Computed values

Within r2SCAN+rVV10, Ga3AsO6 (space group R3m) is found to have a theoretical energy band gap of 3.92 eV.
Mg2In2SeS4 (space group P-3m1, #164) was studied in r2SCAN+rVV10, where its theoretical energy band gap equals 0.92 eV.
Within r2SCAN+rVV10, LaBr2 (space group P-3m1) (remark: the magnetic order is undecided) is found to have a largest local moment of 0.34 μ_B, a magnetic polarization J of 0.00 T, an absolute spin polarisation at the Fermi level of 0.00 % and an energy change from FM to the most stable non-FM ordering of -1 meV per magnetic atom.
Within r2SCAN+rVV10, K7Sc8SbSe18 (100) (space group C2/m, #12) is found to have an E_surf of 0.55 J/m2.
MoAs2Te2 (space group P3m1, #156) was studied in r2SCAN+rVV10, where its formation energy per atom equals -0.17 eV per atom.
NaCa12Sn4SbTe18 (space group Cm, #8) was studied in DFT-HSE06, where its theoretical energy band gap equals 0.49 eV.
Ca3Ga3Ge2SbO14 (space group P321, #150) was studied in DFT-PBEsol, where its atomic volume equals 12.6 Å³ per atom.
Zn47Cr15Zr2N64 (space group Cm) was studied in DFT-r2SCAN, where its atomic volume equals 11.4 Å³ per atom.
Within r2SCAN+rVV10, Na2MgCl4 (space group Imma, #74) is found to have a net spin moment of 0.00 μB per atom.
Within DFT-PBEsol, orthorhombic nickel germanide is found to have a mass per unit volume of 8.32 g/cc, an E_hull (compound itself excluded from the hull) of -36 meV atom⁻¹ and a total density of states (TDOS) at E_F of 0.29 per eV per atom.
Ba4GeTe2 (space group I-42d, #122) was studied in r2SCAN+rVV10, where its mass per unit volume equals 5.30 g/cc, its E_hull (compound itself excluded from the hull) equals 13 meV atom⁻¹ and its cohesion energy equals 4.03 eV per atom.
Within DFT-HSE06, MgHgIn4Se8 (space group F-43m) is found to have a theoretical energy band gap of 0.86 eV.
Within DFT-r2SCAN, Ba2CuNbO6 (space group Fm-3m, #225) is found to have a largest local moment of 0.97 μ_B, a magnetic polarization J of 0.00 T and an energy change from FM to the most stable non-FM ordering of -107 meV per magnetic atom.
Within DFT-r2SCAN, the (001) surface of Ba2Sr2Zr3O8Se2 (space group I4/mmm) is found to have a valence band maximum below the vacuum level of 6.14 eV.
Within DFT-PBEsol, the (111) face of sodium peroxide (Na2O2) (space group Cmce, #64) is found to have a valence band maximum below the vacuum level of 2.68 eV.
Substitutional silicon on the phosphorus site in PbSnP4N8 (space group Cm, #8) was studied in r2SCAN+rVV10, against HSE06's band edges, where its deepest defect level measured from the nearest band edge equals 0.83 eV and its depth of the impurity acceptor level above the top of the valence band equals 0.83 eV.